wurtzite GaN, Ge_{Ga}, defects of charge +1 at 1×10²⁰ cm⁻³, no scattering by free electrons or holes, mean over crystal directions / HSE06 (partly with r²SCAN force constants) + T-matrix and Boltzmann transport (remark: the same calculation in r2SCAN missed its lab check on dopants that give free carriers; the defect's scattering is probably a little low) / κ_L at 200 K 354 W/m-K / κ_L at 400 K 152 W/m-K / κ_L at 600 K 97.2 W/m-K
zinc-blende AlP, B_{P}, net charge -2 per defect, number density 1 x 10^20/cm^3, scattering by free charge carriers excluded / HSE06 (partly with r²SCAN force constants) + T-matrix and Boltzmann transport (remark: the same calculation in r2SCAN missed its lab check on dopants that give free carriers; the defect's scattering is probably a little low) / κ_L at 200 K 131 W/m-K / κ_L at 400 K 59.3 W/m-K / κ_L at 600 K 38.4 W/m-K
diamond cubic Si, Ca_{Si}, q = +1, spin 1/2, with off-center relaxation of Ca, defects at 1×10²⁶ m⁻³, phonon-electron scattering omitted / r²SCAN + T-matrix and Boltzmann transport (remark: this method missed its lab check on dopants that give free carriers; leaves out scattering by the defect's spin or reorientation; rough, as its spin state depends on the k-points; rough, as an atom is too loosely held to be harmonic; its structure depends on the supercell's size) / κ_L at 200 K 56.3 W/m-K / κ_L at 400 K 37.9 W/m-K / κ_L at 600 K 29.6 W/m-K
diamond-cubic Ge, C_{Ge}, uncharged defects, concentration 1×10^20 cm^-3 / PBEsol (partly with r²SCAN force constants) + T-matrix and Boltzmann transport (remark: the same calculation in r2SCAN missed its lab check; the host's gap nearly or wholly closes in this functional; sensitive to a small gap between the defect's levels) / κ_L at 200 K 60.7 W/m-K / κ_L at 400 K 30.3 W/m-K / κ_L at 600 K 19.8 W/m-K
w-AlN, Sb_{Al}, direction-averaged, at a neutral defect density of 1e20 cm^-3 / r²SCAN + T-matrix and Boltzmann transport (remark: this method missed its lab check) / κ_L at 200 K 130 W/m-K / κ_L at 400 K 85.8 W/m-K / κ_L at 600 K 65.2 W/m-K
zinc-blende InP (space group F-43m, no. 216), Cl_{P}, net charge +2 per defect, number density 1 x 10^20/cm^3, scattering by free charge carriers excluded / HSE06 (partly with r²SCAN force constants) + T-matrix and Boltzmann transport (remark: the same calculation in r2SCAN missed its lab check on dopants that give free carriers; the defect's scattering is probably a little low) / κ_L at 200 K 28.5 W/m-K / κ_L at 400 K 16.4 W/m-K / κ_L at 600 K 11.8 W/m-K
rock-salt MgO, Pb_{Mg}, uncharged defects, concentration 1×10^20 cm^-3 / HSE06 (partly with r²SCAN force constants) + T-matrix and Boltzmann transport (remark: the same calculation in r2SCAN missed its lab check) / κ_L at 200 K 44.5 W/m-K / κ_L at 400 K 27.1 W/m-K / κ_L at 600 K 18.7 W/m-K
beta-Ga2O3 (space group C2/m), Cu on Ga's site, octahedral Ga site, neutral, 2 unpaired electrons, 1e20 defects/cm³, averaged over directions / PBEsol (partly with r²SCAN force constants) + T-matrix and Boltzmann transport (remark: the same calculation in r2SCAN missed its lab check; leaves out scattering by the defect's spin or reorientation) / κ_L at 200 K 27.3 W/m-K / κ_L at 400 K 11.9 W/m-K / κ_L at 600 K 7.72 W/m-K
4H-CSi, Au_{C}, 4H phase, 1×10²⁰ cm⁻³ defects on C h sites, charge state +1, without free-carrier scattering, orientationally averaged / HSE06 (partly with r²SCAN force constants) + T-matrix and Boltzmann transport (remark: the same calculation in r2SCAN missed its lab check on dopants that give free carriers; the defect's scattering is probably a little low; from a small supercell, whose images affect the defect strongly) / κ_L at 200 K 98.2 W/m-K / κ_L at 400 K 75.2 W/m-K / κ_L at 600 K 61.6 W/m-K
bixbyite In2O3 (space group Ia-3, no. 206), Mg_{In}, indium site of C2 point symmetry, charge q = +1, scattering from mobile carriers omitted, [defect] = 1 × 10²⁶ m⁻³ / HSE06 (partly with r²SCAN force constants) + T-matrix and Boltzmann transport (remark: the same calculation in r2SCAN missed its lab check on dopants that give free carriers; the defect's scattering is probably a little low) / κ_L at 200 K 17.7 W/m-K / κ_L at 400 K 8.39 W/m-K / κ_L at 600 K 5.81 W/m-K
zinc-blende AlAs (space group F-43m, no. 216), B_{i}, net charge +1 per defect, number density 1 x 10^20/cm^3, scattering by free charge carriers excluded / r²SCAN + T-matrix and Boltzmann transport (remark: this method missed its lab check on dopants that give free carriers; the defect's scattering is probably a little low) / κ_L at 200 K 42.8 W/m-K / κ_L at 400 K 26.1 W/m-K / κ_L at 600 K 19.2 W/m-K
monoclinic HfO2, B_{Hf}, orientationally averaged, 1×10²⁰ cm⁻³ defects in the -1 charge state, B displaced on relaxation into an interstitial–vacancy-like pair, without phonon–carrier scattering / r²SCAN + T-matrix and Boltzmann transport (remark: this method missed its lab check on dopants that give free carriers; the defect's scattering is probably a little low; the host's anharmonic force constants fit less well than usual) / κ_L at 200 K 13.8 W/m-K / κ_L at 400 K 7.73 W/m-K / κ_L at 600 K 5.54 W/m-K
cubic diamond (C), B_{i}, net charge -1 per defect, number density 1 x 10^20/cm^3, scattering by free charge carriers excluded / PBEsol (partly with r²SCAN force constants) + T-matrix and Boltzmann transport (remark: the same calculation in r2SCAN missed its lab check on dopants that give free carriers; from a small supercell, whose images affect the defect strongly) / κ_L at 200 K 1690 W/m-K / κ_L at 400 K 600 W/m-K / κ_L at 600 K 466 W/m-K
GaInO4Zn (space group R3m, no. 160), Hf_{Zn}, modeled as ordered, 1 x 10^20 defects per cm^3 of charge +2, ignoring phonon scattering by free carriers, mean over all directions / r²SCAN + T-matrix and Boltzmann transport (remark: this method missed its lab check on dopants that give free carriers; the defect's scattering is probably a little low; the real, disordered material conducts heat much less well) / κ_L at 200 K 30.7 W/m-K / κ_L at 400 K 14.3 W/m-K / κ_L at 600 K 9.55 W/m-K
α-BeO, Ga_{Be}, defects of charge +1 at 1×10²⁰ cm⁻³, no scattering by free electrons or holes, mean over crystal directions / HSE06 (partly with r²SCAN force constants) + T-matrix and Boltzmann transport (remark: the same calculation in r2SCAN missed its lab check on dopants that give free carriers; the defect's scattering is probably a little low) / κ_L at 200 K 231 W/m-K / κ_L at 400 K 150 W/m-K / κ_L at 600 K 107 W/m-K
alpha-Al2O3, mean over all directions / PBEsol (partly with r²SCAN force constants) + Boltzmann transport (3- and 4-phonon and isotope scattering) (remark: not checked against measurements) / κ_L at 200 K 70.6 W/m-K / κ_L at 300 K 36.5 W/m-K / κ_L at 400 K 25.0 W/m-K / κ_L at 600 K 15.8 W/m-K; vs lab value: thermal conductivity = 0.29 W/(cm K) (ceramic, sintered)